DFT results

Cs2Ag2Si3C [Pmm2]
functional: r2SCAN+D3(BJ)
remark: doubtful: the cell and its end members may not have kept one structure
ΔH_mix relative to CsAgC2 (P42/mmc) and CsAgSi2 (P42/mmc): 152.2 meV per atom